tetragonal SrCa$_2$Ga$_2$ (space group P4/mbm), neutral Vac$_\text{Sr}$, 30-site supercell by r2SCAN (remark: doubtful) → electronic DOS in a window of about ±0.4 eV centered on the Fermi energy 0.689 states/eV per atom
4H(a)-tantalum diselenide, Cd$_\text{Ta}$ (site 3 of 3), 1/12 substitution by HSE06+D3(BJ) → substitution energy E$_{sub}$ 3.45 eV